Calculated properties

With r2SCAN+U, we obtain for the (021) surface of CdMnAlF7 in P21/m a surface energy σ of 0.47 J/m2.
Calculations on the (211) surface of ErWB4 in Pbam with DFT (r2SCAN) yield a surface energy σ of 2.52 J/m2.
Calculations on the ZnAl2SnN4 (102) surface in I-42m, #121 with DFT (r2SCAN) yield a surface energy σ of 2.11 J/m2.
Calculations on the TiVC2 (001) surface in I4_1/amd, #141 with DFT-PBEsol yield a surface energy σ of 1.64 J/m2.
With DFT (r2SCAN), we obtain for the ordered RbBr0.5Cl2.5 (001) surface in P2_1/m, #11 a surface energy σ of 0.13 J/m2.
Calculations on the (14-50) surface of GaGePN4 in R3 with DFT (r2SCAN) (remark: may be polar) yield a surface energy σ of 2.22 J/m2.
With DFT (r2SCAN), we obtain for the VWMo (10-12) surface in P3m1, #156 a surface energy σ of 3.44 J/m2.
Calculations on the (01-14) surface of HgGe4Te5 in P3m1 with r2SCAN+rVV10 yield a surface energy σ of 0.36 J/m2.